compound	space group	system	functional	remark	result	measured
tetragonal CsPbBr2Cl	P4/mmm	under biaxial strain of -1.6% in the (100) plane	WC	-	direction-averaged hole mass m_h (harmonic mean) 0.135 m_0; strain energy per atom 4.221 meV per atom; mean in-plane stress σ_∥ (positive = tensile) -1.135 GPa	-
tetragonal Rb2MgZnF6	P4/mmm	under biaxial strain of +0.75% in the (001) plane	DFT (PBEsol)	doubtful	direction-averaged hole mass m_h (harmonic mean) 1.184 m_0	-
GeHf2O6	C2	-	mBJ	doubtful	direction-averaged hole mass m_h (harmonic mean) 5.334 m_0	-
ZnTe	F-43m	-	PBE+D3(BJ)	-	direction-averaged hole mass m_h (harmonic mean) 0.185 m_0	hole mass 0.65 m_e (zincblende)
monoclinic Ga2AlN3	Cm	+3% [100] uniaxial strain	DFT (PBE)	-	direction-averaged hole mass m_h (harmonic mean) 0.505 m_0; strain energy per atom 8.682 meV per atom; stress along the uniaxial loading direction (positive for tension) 8.020 GPa	-
orthorhombic ordered Hf0.25Ti0.75O2	Cmmm	+1.5% (010) biaxial strain, out-of-plane dimension fixed	DFT (PBE)	-	direction-averaged hole mass m_h (harmonic mean) 2.513 m_0; strain energy per atom 9.052 meV per atom; mean in-plane stress σ_∥ (positive = tensile) 8.340 GPa	-
orthorhombic Na2ZnO2	Ibam	-	DFT (PBE)	doubtful	direction-averaged hole mass m_h (harmonic mean) 1.371 m_0	-
MgZn2O3	P63mc	at 3 GPa	r2SCAN meta-GGA	-	direction-averaged hole mass m_h (harmonic mean) 1.069 m_0	-
rhombohedral MnCoC2O6	R-3	-	r2SCAN+rVV10	-	direction-averaged hole mass m_h (harmonic mean) 3.601 m_0; largest local magnetic moment (spin contribution) 4.207 μB	-
Na2Zn2O3	P43212	+2% biaxial strain in the (100) plane	DFT (PBEsol)	-	direction-averaged hole mass m_h (harmonic mean) 0.802 m_0; strain energy per atom 3.203 meV per atom; mean in-plane stress σ_∥ (positive = tensile) 2.090 GPa	-
Ti2SnO6	C2	+2% biaxial strain in the (001) plane	DFT (PBEsol)	doubtful	direction-averaged hole mass m_h (harmonic mean) 2.873 m_0	-
BeBrCl	Pbam	-	r2SCAN+rVV10	-	direction-averaged hole mass m_h (harmonic mean) 1.874 m_0	-
TlSbO3	R-3	-	MS2	-	direction-averaged hole mass m_h (harmonic mean) 2.346 m_0	-
rhombohedral Ga4AlNP4	R3m	-	r2SCAN meta-GGA	-	direction-averaged hole mass m_h (harmonic mean) 0.269 m_0	-
Li2TiSiO5	P4/nmm	+1.5% biaxial strain in the (001) plane, other dimensions held	DFT (PBE)	-	direction-averaged hole mass m_h (harmonic mean) 1.596 m_0; strain energy per atom 4.043 meV per atom; mean in-plane stress σ_∥ (positive = tensile) 4.050 GPa	-
Zn2SiO4 phase II	-	[001] axis strained by +3.6%, remaining dimensions unchanged	DFT (PBEsol)	-	direction-averaged hole mass m_h (harmonic mean) 3.464 m_0; strain energy per atom 7.626 meV per atom; stress along the uniaxial loading direction (positive for tension) 6.318 GPa	-